Calculated properties

With DFT (r2SCAN), we obtain for Ca2CrOsO6 (space group R3) a maximum local magnetic moment of 2.38 Bohr magnetons, a magnetisation μ0M of 0.00 T and a ferromagnetic stabilization energy relative to the lowest competing magnetic order of -61 meV per magnetic atom.